Formula  Space group  Method  Result
Hf6CO  P-31c  r²SCAN  absorptive part ε2 of the interband dielectric function averaged from 800 to 2500 nm 36
Cs6AtBr5  C2/m  r²SCAN+rVV10  electron effective mass for density of states calculations 0.36 m₀; electron effective density of states (Nc) at 300 K 5.5e+18 cm^-3; energy difference between the first and second conduction bands 1.21 eV; valence-band hole effective mass 9.9 m₀; density of states effective mass of holes 14 m₀; effective DOS Nv (T = 300 K) 1.3e+21 cm^-3
Nb2V3Ir  P63/mmc  r²SCAN  Nb 4d electron count per atom (filled states) 4.2; centre of gravity of the occupied Nb 4d states with respect to the Fermi energy -2.13 eV; V 3d electron count per atom (filled states) 3.9; centre of gravity of the occupied V 3d states with respect to the Fermi energy -1.76 eV; Ir 5d electron count per atom (filled states) 7.8; centre of gravity of the occupied Ir 5d states with respect to the Fermi energy -3.96 eV
Ni2GaSe2S  Cc  HSE  calculated direct band gap 1.20 eV
Zr2TiBi  P4/mmm  r²SCAN  real part ε1 of the complex permittivity for 633 nm light 7.6; imaginary part of the dielectric constant at a wavelength of 633 nm 22
Sc2VPt9  P4/mmm  r²SCAN  enthalpy of formation -0.92 eV atom⁻¹
commensurate CDW 1T-tantalum diselenide  P-1  r²SCAN+rVV10  N(EF) including spin-orbit coupling 0.20 per eV per atom
La3Zn2Ga  Cmmm  r²SCAN  real part ε1 of the complex permittivity for 633 nm light -5.1; imaginary part of the dielectric constant at a wavelength of 633 nm 23
Sr2Pt4GaSb3  P-4m2  r²SCAN  ⟨q_Bader⟩(Sr) 1.44 e; ⟨q_Bader⟩(Pt) -1.10 e; ⟨q_Bader⟩(Ga) 0.47 e; ⟨q_Bader⟩(Sb) 0.35 e
TiNi6Ga  P4/mmm  r²SCAN  B0 210 GPa
Mg3Pd12Bi  P4/mmm  r²SCAN  worst-axis resistivity scaling figure of merit ρ0 × λ 22.8 ×10⁻¹⁶ Ω m²
Hg2GaCl  P21/m  r²SCAN+rVV10  interband part of Im ε(ω) at a photon energy of 0.5 eV 7.8; interband part of Im ε(ω) at a photon energy of 0.75 eV 13; interband part of Im ε(ω) at a photon energy of 1 eV 5.3; interband part of Im ε(ω) at a photon energy of 1.25 eV 4.4; interband part of Im ε(ω) at a photon energy of 1.5 eV 8.3; interband part of Im ε(ω) at a photon energy of 2 eV 12